With DFT-PBEsol, we obtain for C at the Σ27 (115)[1-10] symmetric tilt grain boundary in fcc Cu (1.0 solute atoms per nm²) (remark: the same calculation in r2SCAN missed its lab check; may depend on the cell's size) a minimum segregation energy over all sites, relative to the most stable bulk Cu site (negative if bound) of -0.59 eV.